Computed values

F on N's site next to Sn on Ga's site in wurtzite GaN (P63mc) (charge +1, C1 but nearly Cs symmetry) was studied in PBEsol at r2SCAN's lattice, where its mean F–Ga distance (defect F to 2 Ga neighbours) equals 2.039 angstrom.
Within r²SCAN, a strontium-on-zinc substitution in zinc-blende ZnS (remark: this charge state isn't settled) is found to have a d_min(Sr–S), q = +1 of 2.71 angstrom and a distance of the Sr atom from the lattice site, charge +1 of 0.80 angstrom.
Within optB88-vdW//rev-vdW-DF2, the reaction CH3CH(CH3)OH* → CH3CH(CH2)OH* + H* on Ru(0001) precovered with 0.6 cymene per nm² (1.59 nm² cell, cymene: p-cymene) (remark: the same calculation in rev-vdW-DF2 missed its lab check on clean surfaces' barriers; the clean surface's cell may differ in width) is found to have a change in apparent activation energy relative to the clean surface, both measured from the gas phase of 0.12 eV.
Within HSE06 on r2SCAN geometries, a Ga atom (bonded to 4 O at 1.84 to 1.88 Å) in amorphous indium gallium zinc oxide with an atomic ratio of In:Ga:Zn = 3:2:1 (no defects, quench #5) (remark: such values missed their lab check; a learned potential made the glass) is found to have a ⁷¹Ga NMR quadrupolar coupling parameter C_Q of 10.4 MHz.
A defect pair of a sulfur-on-oxygen substitution and a tin-on-hafnium substitution in monoclinic HfO2 (#14) (lowest formation energy configuration for each q) was studied in DD-r2SCAN (remark: its two charges lie on unlike sites or axes; not checked against measurements), where its trap level Et − Ev (0/-2) equals 5.24 eV, its rate of change with pressure of ET − EV for the (0/-2) level equals 35 meV/GPa and its rate of change with pressure of EC − ET for the (0/-2) level equals -27 meV/GPa.
B-for-Si substitution near the HfO2/Si(001) interface (interface 1 (upper Si(001) against HfO2) + 0.0 Å into a-HfO2) was studied in TASK (remark: one site in one model; includes a wider rearrangement of the stack; the same calculation in HSE06 missed its lab check), where its thermodynamic transition level ε(+1/-1) relative to the Si valence band maximum equals 0.35 eV.
N_O + H near the interface of amorphous SiO2 on amorphous InGaZnO4 (d_int = 1.3 Å (in a-SiO2, from interface #1)) was studied in r²SCAN (remark: one site in one model; this method missed its lab check), where its length of the N-H bond, charge 0 equals 1.019 angstrom, its harmonic N-H bond-stretching frequency, q = 0 equals 3469 1/cm, its anharmonic N-H stretch LVM frequency, charge state 0 equals 3327 1/cm, its harmonic N-D bond-stretching wavenumber, charge state q = 0 equals 2535 1/cm and its anharmonic stretch wavenumber of the N-D bond, charge 0 equals 2458 1/cm.
Within r²SCAN, w-BeO (stress-free, uniform polarization reversal through the layered hexagonal structure) is found to have a ferroelectric polarization Ps along c, half of the total reversal 2P_s of 124.0 μC cm⁻².
Within LAK on r2SCAN geometries, an In atom (bonded to 4 O; 3.99 Å from the defect) at an O vacancy (charge +2; the missing O was bonded to 3 In; nearest metals In at 2.3 Å, In at 2.4 Å, In at 3.3 Å, In at 3.4 Å and In at 4.0 Å) in amorphous In2O3 (a-In2O3) (remark: such values missed their lab check, which had only other elements; a learned potential made the glass; includes a lasting rearrangement of the glass) is found to have a ¹¹⁵In C_Q of 258 MHz.
Within r²SCAN, an O atom (bonded to 1 In, 1 Ga and 1 Zn; to 1 In, 1 Ga and 2 Zn without the defect; 2.45 Å from the defect) at an O vacancy (charge +2; the missing O was bonded to 2 In, 1 Ga and 1 Zn; nearest metals In at 2.3 Å, Zn at 2.5 Å, Ga at 2.8 Å, In at 2.8 Å and Ga at 3.0 Å) in amorphous indium gallium zinc oxide with an atomic ratio of In:Ga:Zn = 1:1:2 (remark: not checked against measurements; a learned potential made the glass; without the cell's charged background, about 0.2 eV higher per unit of positive charge; with the core hole its sign may differ) is found to have an initial-state O 1s core-level shift (CLS) from the mean O binding energy in the defect-free film of 0.54 eV and a change in the atom's initial-state O 1s binding energy on introducing the defect of 0.23 eV.
A Zn atom (neighbours O at 1.91, 1.95 and 1.99 Å; H at 1.78 Å; nearest metal Zn at 2.88 Å; 1.78 Å from the defect) at an O vacancy holding one H (charge +1; as H on metal; the missing O was bonded to 4 Zn; nearest metals Zn at 1.6 Å, Zn at 2.0 Å, Zn at 2.1 Å, Zn at 2.9 Å and Zn at 3.5 Å) in amorphous GaZnO_x (Ga/Zn = 1/5) was studied in HSE06 on r2SCAN geometries (remark: such values missed their lab check; a learned potential made the glass), where its ⁶⁷Zn NQCC (C_Q) equals -16.3 MHz and its electric field gradient asymmetry parameter equals 0.78.
The reaction Bi(CH3)3(g) → Bi(CH3)2* + CH3* (dissociative adsorption; Bi(CH3)2 goes to the As atom and CH3 to the Ga atom) at two bonded surface atoms (bare Ga and bare As) on clean GaAs (110) (periodic surface cell, 1.35 nm²) was studied in r2SCAN+rVV10, where its zero-point energy correction to the activation energy from the adsorbed state equals -0.05 eV, its zero-point correction to ETS, with the separated reactants as the zero of energy equals 0.00 eV, its change in the pre-reaction adsorption energy on including ZPE equals 0.04 eV and its zero-point correction to ΔE_rxn, from the separated reactants to the product equals 0.03 eV.
A defect pair of a beryllium-on-boron substitution and a vacancy on the nitrogen sublattice in h-BN (#194) (at the measured lattice, charge 0, atom: B with 2 N at 1.43 to 1.45 Å, 1.4 Å from the defect) was studied in r2SCAN ΔSCF (remark: such values missed their lab check, which had only other elements), where its B 1s core-electron binding energy shift (ΔCEBE) relative to the pristine lattice equals 0.33 eV, its initial-state contribution to the B 1s core-level shift relative to the perfect crystal equals 1.21 eV and its final-state term of the B 1s CLS (referenced to the defect-free bulk) equals -0.88 eV.
Within LAK on r2SCAN geometries, the F-43m AlP host with magnesium incorporated at 1.56% of the aluminum lattice positions (3.8×10²⁰ cm⁻³) (periodically doped with neutral impurities, r2SCAN cell parameters from before doping, excluding SOC) (remark: not checked against measurements; one dopant per cell can't show mixed charge states) is found to have a ratio of free-hole concentration to dopant concentration of 1.
A C atom (bonded to H, N and C; one of 2 alike) of intact adsorbed pyridine on pristine (1-102) facet of α-phase Al2O3 (θ = 0.82 nm⁻²) was studied in r2SCAN ΔSCF on r2SCAN+rVV10 geometries (remark: less sure, as electrons probably drifted into a level that the hole pulls down), where its C 1s BE (vs. E_vac of the adsorbate-free surface, one-point calibration to experiment) equals 291.61 eV.
wurtzite AlN with Mg on 16.7% of the cation sites and Si on 16.7% of the cation sites ((0001) film at +3% biaxial strain, one quasi-random Al32Mg8Si8N48 cell, uniform polarization reversal through the layered hexagonal structure) was studied in r2SCAN+rVV10 (remark: not checked against measurements), where its ferroelectric switching barrier equals 236.3 meV per formula unit, its energy difference between the reversed and initial states at fixed dopant positions equals 1.2 meV per formula unit and its ferroelectric polarization Ps along c, half of the total reversal 2P_s equals 120.4 μC cm⁻².
Within r²SCAN, an O atom (bonded to 2 In and 1 Ga; 3.58 Å from the defect) at an O vacancy (charge +2; the missing O was bonded to 2 In and 1 Ga; nearest metals In at 2.1 Å, In at 2.7 Å, Ga at 3.0 Å, Ga at 3.0 Å and Ga at 3.2 Å) in amorphous InGaO_x (In/Ga = 1/1) (remark: not checked against measurements; a learned potential made the glass; includes a lasting rearrangement of the glass; without the cell's charged background, about 0.2 eV higher per unit of positive charge; with the core hole its sign may differ) is found to have an initial-state O 1s core-level shift (CLS) from the mean O binding energy in the defect-free film of -0.96 eV and a change in the atom's initial-state O 1s binding energy on introducing the defect of -0.31 eV.
An O atom (neighbours Zn at 1.97 Å (which has 4 O), In at 2.11 Å (4 O), In at 2.17 Å (6 O); 2.33 Å from the defect) at an O vacancy (charge +2; the missing O was bonded to 3 In and 1 Zn; nearest metals In at 2.1 Å, In at 2.2 Å, Zn at 2.3 Å, In at 2.7 Å and Zn at 3.2 Å) in amorphous InZnO_x (In/Zn = 2/1) (broadening of 1 eV, energy axis shifted so the ZnO peak matches experiment) was studied in LAK with a full core hole on r2SCAN geometries (remark: such values missed their lab check; a learned potential made the glass; includes a lasting rearrangement of the glass), where its energy of the 5th of 5 peaks in the oxygen K-edge X-ray absorption spectrum equals 544.4 eV.
Within G0W0@ωB97X-D3(BJ)//ωB97X-D3(BJ), gaseous SnBr2I (name: dibromoiodotin) (remark: not checked against measurements) is found to have an IE of occupied level 1, numbered from the top with degenerate levels merged of 9.0 eV, an IE of occupied level 2, numbered from the top with degenerate levels merged of 10.2 eV, an IE of occupied level 3, numbered from the top with degenerate levels merged of 10.4 eV, an IE of occupied level 4, numbered from the top with degenerate levels merged of 10.9 eV, an IE of occupied level 5, numbered from the top with degenerate levels merged of 11.1 eV and an IE of occupied level 6, numbered from the top with degenerate levels merged of 11.5 eV.
A Ga atom (bonded to 6 O; to 5 O without the defect; 3.86 Å from the defect) at an O vacancy holding one H (charge -1; as H on metal; the missing O was bonded to 1 In and 3 Ga; nearest metals Ga at 1.7 Å, Ga at 1.9 Å, Ga at 2.2 Å, In at 2.5 Å and Ga at 3.4 Å) in amorphous InGaO_x (In/Ga = 1/2) was studied in r²SCAN (remark: such values missed their lab check; a learned potential made the glass; it may ionize in a larger cell; metals trap two of the electrons, and in HSE06 such forms are almost never as stable as charge +1), where its ⁷¹Ga NMR quadrupolar coupling parameter C_Q equals 14.1 MHz and its electric field gradient asymmetry parameter equals 0.87.
Within GGA-PBEsol, the band of the bend of OH bonded to Si (mixed with the Si-O stretch of OH bonded to Si; motion of the slab's own bonds; the lower in wavenumber of 2 such; one mode per cell) at the reacting site after the step Y-O-H* + HfCl4 → Y-O-HfCl3* + HCl (earlier: YCp3 binds at O-H and loses Cp as CpH, then H2O replaces the grafted group's Cp with OH, releasing CpH (twice)) on α-cristobalite SiO2(101) surface with 4.9 single silanol groups per nm² (supercell cross-section 1.6 nm²) (remark: not checked against measurements; another conformer than in r2SCAN+rVV10; one OH had gained or lost an atom beforehand, which the equation doesn't show; the product may have lower forms; less sure, as it couples to atoms that were held) is found to have an out-of-plane IR intensity per cell of 110 km/mol.
Within r²SCAN, Cu diffusion along the coincidence interface of Ru(0001) with N-terminated wurtzite AlN(000-1) (4:3 coincidence cell, rotation angle 30°, AlN strained by 0.5% and 0.5%) (remark: this method missed its lab check; an idealized interface) is found to have an activation energy Q for diffusion parallel to [2-1-10], incl. any defect formation of 2.96 eV, an activation energy Q for diffusion parallel to [01-10], incl. any defect formation of 2.96 eV, a minimum activation energy over directions, referenced to bulk diffusion of -1.78 eV and an activation enthalpy of s·δ·Dgb relative to volume diffusion, lowest-energy direction of -2.42 eV.
Within BEEF-vdW on rescaled rev-vdW-DF2 geometries, outward F diffusion at the Si-terminated (112) surface of tetragonal WSi2 (4.8 F/nm² adlayer (4/cell), weakest-bound atom, 2.15–4.3 Å deep → subsurface ≤ 2.15 Å deep, most stable site of each range, rest on the surface) (remark: not checked against measurements; metastable, as a structure with a displaced host atom lies lower) is found to have an overall energy barrier without zero-point correction of 1.01 eV.
Within r2SCAN+rVV10, perovskite BaTiO3 with 1 In_Ti and 1 Ta_Ti substitutions in 8 formula units (most stable configuration found, cell and ions fully relaxed, Cm symmetry) (remark: not checked against measurements) is found to have an O contribution to the valence band maximum of 0.99, a Ti weight at the conduction band minimum (CBM) of 0.77, a Ta weight at the conduction band minimum (CBM) of 0.14 and an O weight at the conduction band minimum (CBM) of 0.07.
The reaction Si-CH3 + H2S → Si-SH + CH4 of one molecule with one Si-CH3 bond in organosilicate glass (SiCOH) with CH3/Si = 1 (Si22C22O33H66 model) (at one typical 1.84 Å bond, attacked Si bonded to O at 1.63, 1.63, 1.63 Å and C at 1.84 Å, leaving C bonded to 3 H and 1 Si at 111°, 111° and 111° to the bond) was studied in r2SCAN on r2SCAN+rVV10 geometries (remark: not checked against measurements; the glass is a bond-switching model), where its initial-state energy (molecule next to the bond) referenced to the free gas and the bare glass equals 0.21 eV.
A Ga atom (bonded to 4 O; 3.79 Å from the defect) at interstitial H (charge -1; as H on metal; nearest metals In at 1.9 Å, In at 2.0 Å, In at 3.0 Å, Zn at 3.5 Å and Zn at 3.6 Å) in amorphous indium gallium zinc oxide with an atomic ratio of In:Ga:Zn = 2:1:3 was studied in LAK on r2SCAN geometries (remark: such values missed their lab check; a learned potential made the glass; usually not the lowest form at this charge; includes a lasting rearrangement of the glass), where its ⁷¹Ga NMR quadrupolar coupling parameter C_Q equals 11.6 MHz.
polar orthorhombic (Pca21) Hf0.5Zr0.5O2 with Er on 6.25% of the cation sites and compensating vacancies on 1.56% of the O sites ((111) film at +2% biaxial strain, one quasi-random Hf15Zr15Er2O63 cell, uniform polarization reversal with oxygen crossing the cation planes, through Pbcm) was studied in GGA-PBEsol (remark: the same calculation in r2SCAN+rVV10 missed its lab check; real films switch at far lower fields), where its Ec,int from the path's maximum slope, forward direction equals 18.8 MV/cm and its ideal coercive field from the steepest point of the switching energy profile, backward equals 17.5 MV/cm.
*Al(CH3)3 → *Al(CH3)2 + *CH3 on RhAl(110) (Al/Rh-terminated, Rh precoverage 15.8 nm⁻²) (cell cross-section 1.01 nm^2) was studied in harmonic transition-state theory on RPBE//rev-vdW-DF2 (remark: a bond is so stretched that an adsorbate may be little more than its pieces; an adsorbed state may be short-lived; it may split as it lands; only an estimate, as no saddle converged; further bonds break past the saddle), where its decadic logarithm of the forward rate coefficient in s⁻¹ at 200 °C equals 12.1, its decadic logarithm of the forward rate coefficient in s⁻¹ at 300 °C equals 12.2 and its decadic logarithm of the forward rate coefficient in s⁻¹ at 400 °C equals 12.3.
A Si atom (in C6H18N3Si; bonded to 3 N, and to Ta of the surface) of reacted SiH(NMe2)3 (split into C6H18N3Si (on Ta) and H (on Ta)) on clean Ta(110) (θ = 0.81 nm⁻²) was studied in r2SCAN on r2SCAN+rVV10 geometries (remark: other products may be lower), where its initial-state Bader charge of Si (no core hole) equals 1.71 e, its Si Bader charge (core-hole state, incl. hole charge) equals 1.37 e and its extra electrons in the adsorbate's Bader volumes with the core hole relative to the ground state (overestimate of charge transfer) equals 0.85.
F⁻-induced Ti–O bond scission in the TiO2 model cluster Ti(OH)F2-OTi(OH)3 in water (extra explicit waters: 3, etchant: 1 M, path: new group binds to the metal first) was studied in ωB97M-V/C-PCM//B3LYP-D4 (remark: this method missed its lab check; the metal has fewer neighbors than in many solids, so may react far more easily than its film; the metal may hold too few waters; ωB97M-V's barriers on metals are below measured ones; forms with a further bridge, which can be much lower, were left out), where its free energy of activation ΔG_act (25 °C, max. rise from reactants or any prior minimum) equals 53.1 kJ/mol and its log10(k_Eyring/s⁻¹) per bond at 25 °C with 1 mol/L etchant equals 3.5.
The reaction Br* + H* → HBr(g) (recombinative desorption) at two neighbouring rebonded atoms at a step's foot (Si-Br and Ge-H) on stepped silicon (001)-(2×1) surface, rebonded SB edge structure, all other surface sites capped by H (periodic surface cell, 4.73 nm²) was studied in r2SCAN+rVV10 (remark: not checked against measurements), where its reaction energy to the separated products equals 2.92 eV.
Within optB88-vdW//rev-vdW-DF2, dissociation of adsorbed SiH3CH3 into adsorbed CH3 and SiH3 on the Si-terminated (111) surface of C54 TiSi2 carrying 3.7 N(CH3)2 per nm² (cell cross-section 1.36 nm^2) (remark: not checked against measurements) is found to have a ΔEr (each adsorbed species calculated separately) of 0.48 eV.